Computed values

GFN1-xTB (tight binding) run on ordered Ge₀.₉₃₇₅Si₀.₀₆₂₅ (Pm), -3% uniaxial strain parallel to [010] finished: energy relative to the unstrained cell = 6.716 meV/atom, uniaxial stress, positive in tension = -2.949 GPa
r2SCAN run on Al₂InGaO₆ (P6̄m2) (remark: doubtful: it includes the strain energy of another functional's geometry) finished: formation energy = -2.27 eV/atom
PBE run on InGaAlN3 (Cm) finished: shortest distance from In to its first shell of neighbours = 2.112 Å, longest distance from In to its first shell of neighbours = 2.175 Å
PBE run on BaPbZr₂O₆ (Pmm2) finished: calculated smallest direct gap = 3.700 eV
PBEsol run on MnFe (Pm3̄m) finished: density of states within about 0.2 eV of the Fermi level = 1.137 states/eV per atom, mean Fermi velocity = 3.124 10⁵ m/s, spin polarisation near the Fermi level = 50.54 %, largest spin moment on one atom = 1.622 μB
rev-vdW-DF2 run on ZrSnS₄, sheet, in-plane uniaxial ε = +2.4%, ⊥ shortest lattice translation, other dimensions kept constant finished: electron affinity = 6.60 eV
LDA run on geikielite (MgTiO₃) (R3̄) finished: calculated smallest direct gap = 3.657 eV; vs measured: band gap 3.7 eV (298 K)
PBE run on Sr₂HfZrO₆ (P4/mmm) finished: volume = 14.4 Å³/atom
MACE-MPA-0 (machine-learned potential) run on PbHg₅SeTe₅ (P3m1) (remark: without LO-TO splitting) finished: highest zone-center phonon frequency = 138 cm-1
PET-OMAD-S (machine-learned potential) run on Pt₃Pb₂TeS (R3m) (remark: doubtful: it relaxed to a cell whose proportions differ from the given one's by over 8%) finished: lowest optical phonon at the zone centre (negative if imaginary) = 31.09 cm⁻¹
PBEsol run on cubic perovskite PbZrO₃ finished: energy relative to the Pbam structure = 56.53 meV/atom
r2SCAN run on TaVS5 (I4mm) finished: formation energy = -0.53 eV/atom
MACE-MPA-0+D3(BJ) (machine-learned potential) run on La₅YO₉ (P3m1) finished: bulk modulus = 116 GPa
HSE06 run on ordered Hf₀.₅Zr₀.₅Se₂, sheet, uniaxially strained by +2% along a shortest lattice vector finished: calculated smallest direct gap = 1.099 eV
revPBE run on K₃P (P6₃/mmc) (remark: without LO-TO splitting) finished: highest zone-center phonon frequency = 167 cm-1
PBE+U run on EuCo9Ge4 (I4/mcm) finished: volume = 13.3 Å³/atom
PBEsol run on WS₃ (P4/nmm), P = 4 GPa finished: volume = 23.9 Å³/atom
AM05 run on BaTiO3 (I4/m), +2% biaxial strain in the (001) plane, other dimensions held finished: calculated smallest direct gap = 2.838 eV; vs measured: unstrained BaTiO3 (P4mm): smallest direct gap 3.05 eV (298 K, optical absorption)
r2SCAN run on TaWMo2As4 (Pmm2), on the lattice of TaWMo2P4 finished: density of states within about 0.2 eV of the Fermi level = 0.418 states/eV per atom
PW91 run on GeSb2Se4 (I-4m2) (remark: doubtful: it includes the strain energy of another functional's geometry) finished: formation energy = -0.14 eV/atom
PBE run on InGaSc2N4 (P-42m) (remark: without LO-TO splitting) finished: highest zone-center phonon frequency = 620 cm-1
r²SCAN+rVV10 run on InB2N3 (Fmm2), on the lattice of GaB2N3 finished: calculated smallest direct gap = 3.737 eV
LDA run on ordered In₀.₅Ga₀.₅Te (I222) (remark: doubtful: it includes the strain energy of another functional's geometry) finished: formation energy = -0.20 eV/atom
r2SCAN run on ordered W₀.₅Mo₀.₅S₂, sheet, biaxially strained in plane by +0.5% finished: ionization energy = 5.95 eV